At the r²SCAN+rVV10 level, the etch step (*Si)(*SiH)2SiCl + H2O(g) → (*Si)(*SiH)SiCl(OH) + *SiH2 (H2O breaking the Si-Si chain bond) on H-covered Si(110) with one adatom bound to each topmost Si (cell area 1.25 nm²) shows a zero-point correction to the activation barrier (from the adsorbed state) of -0.12 eV, a zero-point correction to the transition-state energy (relative to the separated reactants) of -0.09 eV, a zero-point correction to the adsorption energy before reaction of 0.03 eV and a zero-point correction to the reaction energy (from the separated reactants to the product) of 0.03 eV. At the r2SCAN meta-GGA level, a Ga atom (bonded to 4 O; 3.99 Å from the defect) at interstitial H (charge -1; as a hydroxyl; nearest metals Ga at 2.6 Å, Ga at 2.6 Å, In at 2.8 Å, Ga at 3.1 Å and Ga at 3.1 Å) in a-In-Ga-O (cation ratio In:Ga = 1:5) (remark: such values missed their lab check; a learned potential made the glass; metals trap two of the electrons, and in HSE06 such forms are almost never as stable as charge +1) shows a quadrupole coupling C_Q of ⁷¹Ga of 16.3 MHz and a field-gradient asymmetry η of 0.66. At the PBE0-D3(BJ)//ωB97X-D3(BJ) level, the gas-phase ion-pair formation e⁻ + TaF4(NHMe) → TaF3(NHMe)⁺ + F⁻ + e⁻ (remark: not checked against measurements) shows a thermochemical threshold energy at 0 K of 9.37 eV. At the DD-RSH-CAM level, a zinc dopant on a magnesium site in rutile magnesium fluoride shows an emission width at 300 K (electron capture at charge +1) of 1.01 eV. According to rev-vdW-DF2, an adlayer of atomic P on Ni-terminated δ-Ni2Si(100) (axes b < a < c) (1.05 nm² cell) has a work function (1.0 per nm²) of 5.04 eV, a mean Bader charge per adsorbate (1.0 per nm²) of -0.46 e, a work function (3.8 per nm²) of 5.09 eV, a mean Bader charge per adsorbate (3.8 per nm²) of -0.24 e, a work function (5.7 per nm²) of 5.11 eV and a mean Bader charge per adsorbate (5.7 per nm²) of -0.25 e. According to ωB97M-V//PBE0-D3(BJ), the gas-phase reaction AlCl2(OiPr) → AlCl2(OH) + propene (remark: not checked against measurements) has an activation enthalpy at 298 K (one step) of 246.2 kJ/mol, a Gibbs energy of activation at 298 K and 1 bar (one step) of 242 kJ/mol, a Gibbs energy of activation at 500 K and 1 bar (one step) of 240 kJ/mol and a Gibbs energy of activation at 700 K and 1 bar (one step) of 237 kJ/mol. At the B2GP-PLYP-D3(BJ)//ωB97X-D3(BJ) level, the Cu(OH)⁺ + F + 2e⁻ channel in electron ionization of gaseous CuF(OH) (remark: not checked against measurements) shows a thermochemical threshold energy at 0 K of 12.65 eV. According to HSE06 on r²SCAN+rVV10 geometries, a free-standing (101) film of 3 cation layers cut from anatase (I41/amd) TiO2 (bare) (remark: not checked against measurements) has a surface energy (mean of both faces) of 0.57 J/m2 and a magnitude of the difference between its faces' vacuum levels of 0.00 eV. According to HSE06 ΔSCF on r²SCAN+rVV10 geometries, an O atom (in C2H3O2; bonded to C, and to Al of the surface) of reacted acetic acid (split into C2H3O2 (on Al) and H (on O)) on Al₂O₃(0001) (α phase, clean surface) (at a coverage of 0.73/nm²) (remark: other products may be lower) has a core-level O 1s binding energy (from the vacuum level of the adsorbate-free surface, calibrated to one measured line) of 537.54 eV and a core-level O 1s binding-energy shift (relative to the substrate's own line) of 2.31 eV. At the LDA on r²SCAN geometries level, slip on (010) with slip vector [001] in nickel monosilicide (#62) (interplanar spacing at the slip plane 1.67 Å, lattice parameters b < a < c) (remark: not checked against measurements) shows a unstable stacking fault energy (relaxed only along the normal) of 2017 mJ/m². According to HISS, the N_O defect in a-Ga-Zn-O (Ga/Zn = 1/1) (O site, original bond lengths 1.89 Å (Ga) and 1.94, 1.97, 2.05 Å (Zn), Fermi energy at the CBM, relative to ½N₂ and ½O₂) (remark: a learned potential made the glass; not checked against measurements, and a related check on crystals missed; a single hole may be bound too weakly; one site in one model) has a formation energy (charge 0) of 4.94 eV. According to unimolecular rate theory on r²SCAN-D4//PBE0-D3(BJ), gaseous CH3C(CH2)CCH (partial pressure 10 Pa in 100 Pa of N₂) (remark: the same calculation in ωB97M-V missed its lab check on main-group rates; faster routes may be missing) has a log10 of an upper bound on the total one-step unimolecular decomposition rate in s⁻¹ (100 °C) of -27.1, a log10 of an upper bound on the total one-step unimolecular decomposition rate in s⁻¹ (200 °C) of -17.3, a log10 of an upper bound on the total one-step unimolecular decomposition rate in s⁻¹ (300 °C) of -11.0, a log10 of an upper bound on the total one-step unimolecular decomposition rate in s⁻¹ (400 °C) of -6.6 and a temperature at which an upper bound on the total one-step unimolecular decomposition rate reaches 0.01 s⁻¹ of 555 °C. At the r2SCAN meta-GGA level, tetragonal (P42/nmc) Hf0.5Zr0.5O2 with Gd on 6.25% of the cation sites, Ga on 6.25% of the cation sites and compensating vacancies on 3.12% of the O sites (stress-free, one quasi-random Hf14Zr14Gd2Ga2O62 cell) (remark: the same calculation in r2SCAN+rVV10 missed its lab check) shows an energy relative to the polar Pca21 phase of -16.2 meV per formula unit. According to ωB97M-V//PBE0-D3(BJ) in PySCF, the gas-phase reaction Al(dmap)Cl2 → Al(CH3N(CH2)CH3)Cl2 + CH3CHO (dmap: 1-dimethylamino-2-propoxide) (remark: this method missed its lab check on main-group barriers; the saddle lies below the separated products) has an activation enthalpy at 298 K (one step) of 260.6 kJ/mol. According to r2SCAN meta-GGA, a carbon dopant on a nitrogen site in cubic boron nitride (charge -1, atom: B with 1 C at 1.55 Å and 3 N at 1.59 Å, 1.6 Å from the defect) has a Bader charge of B (ground state) of 2.09 e and a change in the Bader charge of B (from the perfect crystal) of -0.10 e. At the scalar-relativistic Hartree-Fock level, the isolated neutral Be–Mo diatomic system (lowest state found, head-on (180° c.m. scattering), c.m. energies) (remark: not checked against measurements) shows a distance of closest approach (at 1000 eV) of 0.3536 Å and a distance of closest approach (at 3000 eV) of 0.2112 Å. At the r²SCAN on r²SCAN+rVV10 geometries level, an F atom (bonded to Ga of the surface; accepting an H bond from O) of reacted HF (split into F (on Ga) and H (on O)) on amorphous InGaZnO₄ with 6.9 OH groups/nm² (at a coverage of 0.86/nm²) (remark: one small patch, and a learned potential made the glass; the surface is metastable, as it has a lower form; other products may be lower) shows a Bader charge of F (ground state) of -0.76 e, a Bader charge of F (with the core hole, counting its charge) of 0.01 e and an adsorbate's gain of Bader electrons with the core hole (which overstates the charge transfer) of 0.22. According to HSE06 hybrid DFT, Ga- and Ta-codoped o-Hf₀.₅Zr₀.₅O₂ (Pca2₁), Ga at 12.5% and Ta at 12.5% of the cation sublattice (stress-free, one Hf₁₂Zr₁₂Ga₄Ta₄O₆₄ SQS, monodomain, 1 = long axis, 3 = polarization direction with fluorite as the nonpolar reference) (remark: not checked against measurements; the polar phase is strongly distorted; uncertain, as one strain is very soft) has a piezoelectric constant d31 of -34.8 pm/V, a piezoelectric constant d32 of -1.2 pm/V, a piezoelectric constant d15 of -40.4 pm/V and a piezoelectric constant d24 of 4.2 pm/V. At the ωB97X-D3(BJ) level, gaseous W(OH)4⁻ (doublet, anion of: tetrahydroxotungsten) shows a Hirshfeld charge on the W atom of 0.17 e, a Hirshfeld charge on each hydroxo ligand of -0.29 e, a Hirshfeld spin population on the W atom of 0.81 and a Hirshfeld spin population on each hydroxo ligand of 0.05. At the rev-vdW-DF2//r²SCAN+rVV10 level, SiH2(NHtBu)2 adsorbed on α-cristobalite SiO2(101) with 4.9 single silanols per nm² (0.61 intact molecules per nm²) (remark: the same calculation in r2SCAN+rVV10 missed its lab check) shows an adsorption energy (negative if bound) of -1.06 eV. At the HSE06 on r²SCAN+rVV10 geometries level, B-doped wurtzite AlN with B on 4.17% of cation sites ((0001)-oriented film at -1% biaxial strain, single Al₄₆B₂N₄₈ special quasirandom structure, lowest unconstrained polarization-switching path found for 48 formula units) shows a calculated band gap (at the transition state) of 5.35 eV. According to HISS, •Si≡(Ge,O,Si) dangling bond near the interface of the HfO₂/SiO₂/Si₀.₇₅Ge₀.₂₅(001) stack with the Si₀.₇₅Ge₀.₂₅ strained to Si (0.6 Å into the Si0.75Ge0.25 from interface 1, the upper (001) face of Si0.75Ge0.25 against SiO2, total charge 0, reaction: Si-H → bare Si + H in a nearby bond) (remark: one path at one site in one model; the same calculation in HSE06 missed its lab check) has a forward barrier of 3.48 eV, a reverse barrier of 0.95 eV and a reaction energy (final less initial state) of 2.53 eV. At the scalar-relativistic r²SCAN level, the isolated neutral Br–Rb diatomic system (for the lowest state found, signed by the polarity of the rubidium end) shows a dipole moment (0.3 Å apart) of -0.23 D, a dipole moment (0.35 Å apart) of -1.62 D, a dipole moment (0.4 Å apart) of 0.64 D, a dipole moment (0.45 Å apart) of 0.81 D, a dipole moment (0.5 Å apart) of 0.69 D and a dipole moment (0.6 Å apart) of 1.07 D. At the DD-RSH-CAM level, a chlorine interstitial defect in monoclinic arsenic selenide (#14) shows a distance from the Cl atom to its nearest neighbour, As (charge +1) of 2.14 Å and a distance from the Cl atom to its nearest neighbour, As (charge -1) of 2.47 Å. According to r2SCAN meta-GGA, an iridium interstitial defect in monoclinic hafnia (net magnetization 1 μB (q = 0), 0 μB (q = -1), metastable geometry for q = 0) (remark: one charge is never the lowest (negative U); this method missed its lab check) has a transition level above valence band (0/-1) of 2.58 eV and a transition level below conduction band (0/-1) of 2.01 eV. According to r²SCAN-D4//ωB97X-D3(BJ), the gas-phase dissociative electron attachment e⁻ + Me2C=CH2 → CH3CCH2⁻ + CH3 (parent molecule: isobutene) (remark: not checked against measurements) has a thermochemical threshold energy at 0 K of 3.39 eV. According to LAK on r²SCAN geometries, an O atom (bonded to 1 In and 2 Zn; to 2 In and 2 Zn without the defect; 3.71 Å from the defect) at an O vacancy holding two H (charge +2; as one H on metal and a hydroxyl; the missing O was bonded to 2 In and 1 Zn; nearest metals In at 2.0 Å, In at 2.1 Å, Zn at 2.3 Å, In at 3.2 Å and Zn at 3.3 Å) in a-InGaZnO (In:Ga:Zn = 5:1:3) (remark: such values missed their lab check; a learned potential made the glass) has a quadrupole coupling C_Q of ¹⁷O of -3.33 MHz. According to harmonic transition-state theory on RPBE//rev-vdW-DF2, the step in which adsorbed CCHCCHCHO and adsorbed O react to give adsorbed CCHCCHCO and adsorbed OH on Ru(0001) has a log10 of the forward rate constant in s⁻¹ (200 °C, per site at unit coverages) of -3.0, a log10 of the forward rate constant in s⁻¹ (300 °C, per site at unit coverages) of -0.2, a log10 of the forward rate constant in s⁻¹ (400 °C, per site at unit coverages) of 1.8 and a log10 of the backward rate constant in s⁻¹ (300 °C, per site at unit coverages) of 2.5. At the r2SCAN meta-GGA level, diffusion of the Si self-interstitial along the coincidence interface of Si-terminated CoSi2(111) with Ti(0001) (matched at 7:12 surface cells, rotated by 10.9°, Ti strained by -2.2% and -2.2%) (remark: this method missed its lab check; an idealized interface; may depend on the cell's width; metastable, as the host can rebuild around the defect; the host has moments that may be an artifact; the defect probably lies lower away from the interface; not relaxed in its magnetic state; the defect's lowest form includes an antisite, and might come apart; the interface was relaxed in a higher electronic state) shows a migration barrier in the easiest direction minus the bulk's of -1.68 eV and a migration barrier in the easiest direction minus the bulk's, plus the segregation energy of -3.02 eV. According to r2SCAN meta-GGA, a free-standing [21̄1̄0] nanowire (d = 0.43 nm) of tantalum mononitride (#187) (4 atoms/cell, cell formula Ta₂N₂, 300 K, I ∥ wire axis) (remark: not checked against measurements; magnetic here, unlike the bulk, perhaps spuriously) has a ballistic conductance of 1.50 G₀, a ballistic conductance per cross-sectional area of 0.791 ×10¹⁵ S/m², a ratio to the bulk's ballistic conductance per area of 22.1, a ratio to the bulk's conductivity (at the same constant relaxation time) of 34.0 and a share of the ballistic conductance in the better-conducting spin channel of 100 %. At the HSE06 hybrid DFT level, Zn and Zr co-doped wurtzite AlN (12.5% and 12.5% of cation sites, respectively) (unstressed single-domain crystal, disorder represented by a single Al₃₆Zn₆Zr₆N₄₈ quasirandom cell) (remark: the same calculation in r2SCAN+rVV10 missed its lab check) shows a piezoelectric constant d33 of 12.1 pm/V, a piezoelectric constant d31 of -4.5 pm/V, a piezoelectric constant d15 of -2.8 pm/V and a piezoelectric constant d33,f of a clamped film (along c) of 8.01 pm/V. At the ωB97M-V//ωB97X-D3(BJ) level, gaseous AlI3 (name: aluminium triiodide) shows a I 5p share of the orbital emptied by vertical ionization of 100 % and a root-mean-square radius of the orbital emptied by vertical ionization of 2.8 Å.